First-principles data

* tetragonal Na3SbS4: revPBE+D3 (remark: the highest of several in any direction) zone-centre longitudinal optic mode frequency 393 1/cm
* hexagonal Mn3Ge (P63/mmc): r2SCANh formation energy from the elements -0.08 eV atom⁻¹
* zinc-blende AlAs: PBE elastic stiffness constant C33 104 GPa, elastic stiffness constant C44 51.3 GPa, elastic stiffness constant C66 51.3 GPa; vs experiment: C44 59.4 GPa (cubic, 298 K)
* perovskite KTaO3: rVV10 lattice constant a 4.036 Å; vs experiment: a = 3.99 Å (cubic perovskite)